Computed values

HSE06 gives a (001)-oriented surface of CsAlSe2 [C2/c, #15] (thickness t = 22.2 Å) an average distance from each atom to its closest neighbor of 2.715 Å, a height difference between the highest and lowest nuclei in the film of 21.29 Å and a shortest interatomic distance of 2.212 Å.

r2SCAN predicts that the (110) surface of MgSc4Zr [P4/mmm] (11.3 Å film) has an average distance from each atom to its closest neighbor of 3.115 Å, a height difference between the highest and lowest nuclei in the film of 9.066 Å and a shortest interatomic distance of 3.002 Å.